DFT results

* Mg2HfV2O6 (Pnma): r²SCAN+U largest atomic moment 2.12 μB, magnetisation 0.00 T, lead of parallel spins over the best other order -189 meV per magnetic atom
* Mn2AlGe (I4/mmm): r2SCAN meta-GGA largest atomic moment 3.23 μB, magnetisation 0.00 T, size of the spin polarisation at Fermi level 0.00 %, lead of parallel spins over the best other order -110 meV per magnetic atom
* BaCr2RuO6 (Cmcm): r²SCAN+U (remark: the magnetic order is undecided) largest atomic moment 2.40 μB, magnetisation 0.33 T, lead of parallel spins over the best other order -40 meV per magnetic atom
* Mn3Ir (I4/mmm): r2SCAN meta-GGA largest atomic moment 3.70 μB, magnetisation 0.00 T, size of the spin polarisation at Fermi level 0.00 %, lead of parallel spins over the best other order -259 meV per magnetic atom [lab value: Mn3Ir (L12 (AuCu3 type), Pm-3m): ordered moment = 2.6 μB (for Mn)]
* Nd3Tb3CrBiTe (P-6): DFT (PBEsol) (remark: 4f moments left out) largest atomic moment 2.30 μB, magnetisation 0.00 T, size of the spin polarisation at Fermi level 0.00 %, lead of parallel spins over the best other order -29 meV per magnetic atom
* Mg4Mn3Ga3 (P63/mmc): r2SCAN meta-GGA largest atomic moment 3.47 μB, magnetisation 0.00 T, size of the spin polarisation at Fermi level 0.00 %, lead of parallel spins over the best other order -19 meV per magnetic atom
* Ru2VO6 (Pc): r²SCAN+U (remark: the magnetic order is undecided) largest atomic moment 0.90 μB, magnetisation 0.06 T, size of the spin polarisation at Fermi level 6 %
* Ti2Co2In (P4/mbm): r2SCAN meta-GGA largest atomic moment 1.04 μB, magnetisation 0.00 T, size of the spin polarisation at Fermi level 0.00 %, lead of parallel spins over the best other order -26 meV per magnetic atom